Simulation summary

compound; symmetry; system; theory; length of the most stretched Mo–Mo bond at 0% tensile strain [Å]; length of the most stretched Mo–Mo bond at 1% tensile strain [Å]; length of the most stretched Mo–Mo bond at 2.5% tensile strain [Å]; length of the most stretched Mo–Mo bond at 5% tensile strain [Å]; length of the most stretched Mo–Mo bond at 7.5% tensile strain [Å]; length of the most stretched Mo–Mo bond at 10% tensile strain [Å]
molybdenum; Im-3m; ordered alloy with bismuth at a site fraction x = 1/16 on the molybdenum sublattice, neutral Mo15Bi cell of symmetry Pm-3m, in tension along [100], other stresses relaxed; r²SCAN; 3.265; 3.303; 3.361; 3.461; 3.564; 3.671